DFT results

low-density amorphous structure of InGaZnO4 at 5.53 grams per cubic centimetre, O atom (bonded to 2 Ga; 3.89 Å from the defect) at interstitial H (charge -1; as H on metal; nearest metals Zn at 1.7 Å, In at 1.9 Å, Ga at 3.1 Å, Ga at 3.4 Å and Zn at 3.4 Å) by r²SCAN (remark: such values missed their lab check; a learned potential made the glass; usually not the lowest form at this charge) -> C_Q(¹⁷O) 4.95 MHz, quadrupole asymmetry parameter η 0.89